DFT results

DFT-r2SCAN run on monoclinic KNaLa2V2O8 in P2_1/m, #11, He at an interstitial site (He_i) finished: binding energy Eb of one inserted He atom = -0.48 eV, volume change on inserting one He atom = 5.1 Å3, Δμ_tot of the cell upon incorporation of a single He atom = 0.00 μB
DFT-r2SCAN run on tetragonal ZrCuP2 in P4/nmm, #129, He at an interstitial site (He_i) (remark: in a cell of 16 atoms) finished: binding energy Eb of one inserted He atom = -2.63 eV, volume change on inserting one He atom = 6.7 Å3
revTPSS run on cubic Ti4Ru7As6 in Im-3m, #229, He at an interstitial site (He_i) (remark: in a cell of 17 atoms) finished: binding energy Eb of one inserted He atom = -2.03 eV, volume change on inserting one He atom = 5.7 Å3
DFT-r2SCAN run on rhombohedral Mg2Ta5C6 in R-3m, #166, He at an interstitial site (He_i) finished: binding energy Eb of one inserted He atom = -1.67 eV, volume change on inserting one He atom = 5.1 Å3, Δμ_tot of the cell upon incorporation of a single He atom = 0.00 μB
DFT-r2SCAN run on rhombohedral Na2Ta6C7 in R-3m, #166, He at an interstitial site (He_i) (remark: in a cell of 45 atoms) finished: binding energy Eb of one inserted He atom = -0.73 eV, volume change on inserting one He atom = 6.5 Å3
DFT-PBEsol run on tetragonal Y5Ni8Rh4 in I-4m2, #119, He at an interstitial site (He_i) finished: binding energy Eb of one inserted He atom = -0.76 eV, volume change on inserting one He atom = 2.2 Å3, Δμ_tot of the cell upon incorporation of a single He atom = 0.00 μB
DFT-r2SCAN run on orthorhombic CaUO4 in Cmmm, #65, He at an interstitial site (He_i) finished: binding energy Eb of one inserted He atom = -0.86 eV, volume change on inserting one He atom = 0.2 Å3, Δμ_tot of the cell upon incorporation of a single He atom = 0.00 μB
MS2 run on rhombohedral Lu6MgPt7 in R-3, #148, He at an interstitial site (He_i) (remark: in a cell of 14 atoms) finished: binding energy Eb of one inserted He atom = -2.22 eV, volume change on inserting one He atom = 8.8 Å3
DFT-r2SCAN run on ZrAs2O7 in P21/c, interstitial He (remark: in a cell of 40 atoms) finished: binding energy Eb of one inserted He atom = -0.08 eV, volume change on inserting one He atom = 5.6 Å3
DFT-r2SCAN run on rhombohedral HfO2 in R-3, #148, He at an interstitial site (He_i) (remark: in a cell of 18 atoms) finished: binding energy Eb of one inserted He atom = -0.43 eV, volume change on inserting one He atom = 4.0 Å3
DFT-r2SCAN run on Ta2WO8 in Cmm2, interstitial He finished: binding energy Eb of one inserted He atom = -0.56 eV, volume change on inserting one He atom = 0.8 Å3, Δμ_tot of the cell upon incorporation of a single He atom = 0.00 μB
DFT-r2SCAN run on tetragonal Rh3GaTe in P4/nmm, #129, He at an interstitial site (He_i) (remark: in a cell of 20 atoms) finished: binding energy Eb of one inserted He atom = -1.16 eV, volume change on inserting one He atom = 3.5 Å3
DFT-r2SCAN run on TiO in P-62m, interstitial He finished: binding energy Eb of one inserted He atom = -3.26 eV, volume change on inserting one He atom = 5.4 Å3, Δμ_tot of the cell upon incorporation of a single He atom = 1.74 μB
DFT-r2SCAN run on orthorhombic CaSc2O4 in Pnma, #62, He at an interstitial site (He_i) finished: binding energy Eb of one inserted He atom = -1.63 eV, volume change on inserting one He atom = 4.0 Å3, Δμ_tot of the cell upon incorporation of a single He atom = 0.00 μB
DFT-r2SCAN run on Nb6AsSeS6 in Pm, interstitial He finished: binding energy Eb of one inserted He atom = -0.02 eV, volume change on inserting one He atom = 0.5 Å3, Δμ_tot of the cell upon incorporation of a single He atom = 0.00 μB
DFT-r2SCAN run on monoclinic Ti3N4 in C2/m, #12, He at an interstitial site (He_i) (remark: in a cell of 21 atoms) finished: binding energy Eb of one inserted He atom = -0.99 eV, volume change on inserting one He atom = 2.5 Å3
DFT-r2SCAN run on monoclinic Sc2Hf7N10 in C2/m, #12, He at an interstitial site (He_i) (remark: in a cell of 38 atoms) finished: binding energy Eb of one inserted He atom = -0.74 eV, volume change on inserting one He atom = 1.5 Å3
DFT-r2SCAN run on triclinic YTi3O6 in P-1, #2, He at an interstitial site (He_i) finished: binding energy Eb of one inserted He atom = -0.34 eV, volume change on inserting one He atom = 6.1 Å3, Δμ_tot of the cell upon incorporation of a single He atom = 0.00 μB
DFT-r2SCAN run on rhombohedral Sc2Nb2C3 in R-3m, #166, He at an interstitial site (He_i) finished: binding energy Eb of one inserted He atom = -1.85 eV, volume change on inserting one He atom = 5.4 Å3, Δμ_tot of the cell upon incorporation of a single He atom = 0.00 μB
DFT-r2SCAN run on Pd7Al12 in P3m1, interstitial He (remark: in a cell of 19 atoms) finished: binding energy Eb of one inserted He atom = -1.07 eV, volume change on inserting one He atom = 13.2 Å3
DFT-r2SCAN run on hexagonal YNi6Ga4 in P-6m2, #187, He at an interstitial site (He_i) (remark: in a cell of 22 atoms) finished: binding energy Eb of one inserted He atom = -2.55 eV, volume change on inserting one He atom = 7.2 Å3
DFT-r2SCAN run on monoclinic SrZr4N6 in P2/m, #10, He at an interstitial site (He_i) finished: binding energy Eb of one inserted He atom = -0.24 eV, volume change on inserting one He atom = 1.3 Å3, Δμ_tot of the cell upon incorporation of a single He atom = 0.00 μB
DFT-r2SCAN run on cubic Pd7Al8 in Pm-3m, #221, He at an interstitial site (He_i) (remark: in a cell of 15 atoms) finished: binding energy Eb of one inserted He atom = -1.40 eV, volume change on inserting one He atom = 4.1 Å3
DFT-r2SCAN run on LaYZr2S6 in P21/m, interstitial He finished: binding energy Eb of one inserted He atom = -0.60 eV, volume change on inserting one He atom = 3.7 Å3, Δμ_tot of the cell upon incorporation of a single He atom = 0.00 μB
DFT-r2SCAN run on monoclinic Na2NiGa6Al20O41 in Cm, #8, He at an interstitial site (He_i) finished: binding energy Eb of one inserted He atom = -0.36 eV, volume change on inserting one He atom = 0.5 Å3, Δμ_tot of the cell upon incorporation of a single He atom = 0.00 μB
DFT-r2SCAN run on orthorhombic MgZr2N3 in Immm, #71, He at an interstitial site (He_i) finished: binding energy Eb of one inserted He atom = -3.36 eV, volume change on inserting one He atom = 6.0 Å3, Δμ_tot of the cell upon incorporation of a single He atom = 0.00 μB
DFT-r2SCAN run on trigonal Ni6Ru2Al7Si2 in P-31m, #162, He at an interstitial site (He_i) finished: binding energy Eb of one inserted He atom = -2.03 eV, volume change on inserting one He atom = 4.6 Å3, Δμ_tot of the cell upon incorporation of a single He atom = 0.00 μB
DFT-r2SCAN run on monoclinic NaGa2HfSiN5 in Pm, #6, He at an interstitial site (He_i) finished: binding energy Eb of one inserted He atom = -0.86 eV, volume change on inserting one He atom = 3.6 Å3, Δμ_tot of the cell upon incorporation of a single He atom = 0.00 μB
DFT-r2SCAN run on KNaLa2TiVO8 in P4mm, interstitial He finished: binding energy Eb of one inserted He atom = -0.39 eV, volume change on inserting one He atom = 6.4 Å3, Δμ_tot of the cell upon incorporation of a single He atom = 0.00 μB
DFT-r2SCAN run on antiperovskite Ti3AlN, He at an interstitial site (He_i) finished: binding energy Eb of one inserted He atom = -3.28 eV, volume change on inserting one He atom = 5.2 Å3, Δμ_tot of the cell upon incorporation of a single He atom = 2.22 μB
DFT-r2SCAN run on rhombohedral Pa2Ni9P in R3m, #160, He at an interstitial site (He_i) finished: binding energy Eb of one inserted He atom = -2.82 eV, volume change on inserting one He atom = 7.4 Å3, Δμ_tot of the cell upon incorporation of a single He atom = 0.00 μB
DFT-r2SCAN run on cubic Sc6Os6Ga16Al in Fm-3m, #225, He at an interstitial site (He_i) finished: binding energy Eb of one inserted He atom = -0.46 eV, volume change on inserting one He atom = 5.6 Å3, Δμ_tot of the cell upon incorporation of a single He atom = 0.00 μB